Q: What does r2SCAN give for Al1 As1 S4 (I-4)?
A: The a is 5.694 Å, the length of lattice vector c is 8.936 Å, the calculated density is 2.639 g/cm³ and the average nearest-neighbour interatomic distance is 2.195 Å.

Task: estimate the HSE06 result for Al1 In1 N4 Sc2 (P4mm).
Answer: a 3.162 Å, length of lattice vector c 8.813 Å, calculated density 5.421 g/cm³, average nearest-neighbour interatomic distance 2.124 Å, shortest In nearest-neighbour distance 2.180 Å and largest In–ligand distance in the first coordination shell 2.313 Å